First-principles data

- monoclinic HfO2 (space group P21/c), Ba on Hf's site next to W on Hf's site, charge -2, spin 1, about C1 symmetry, nucleus: W with 7 O at 1.94 to 2.27 Å, part of the defect and with the most spin: r²SCAN on HSE06 geometries (remark: transition-metal guests' couplings missed their lab check; the orbital term is left out, and may be large; the isotropic part lacks core polarization; in a test radical the isotropic part was over 25% off the all-electron value) anisotropic ¹⁸³W hyperfine coupling constant b (A∥ = a + 2b) -7.81 MHz